Calculated properties

With DFT-PBE, we obtain for the (11-20) SiGe surface (space group R3m) (hydrogen-terminated film, 13.9 Å thick) a surface energy referenced to the bulk and molecular H2 of 0.240 J/m2.
Calculations on the (110) 3C-SiC surface (hydrogen-terminated film, 9.2 Å thick) with r2SCAN+D3(BJ) (remark: doubtful: it includes the strain energy of another functional's geometry) yield a surface energy referenced to the bulk and molecular H2 of 0.137 J/m2.
With DFT-PBE, we obtain for the (0001) surface of 4H-Ge (space group P63/mmc) (13.4 Å film, hydrogen-capped) a surface energy referenced to the bulk and molecular H2 of 0.258 J/m2.
With SevenNet-l3i5 (machine-learned potential), we obtain for the (001) Si surface (hydrogen-terminated film, 8.2 Å thick) a surface energy referenced to the bulk and molecular H2 of 0.464 J/m2.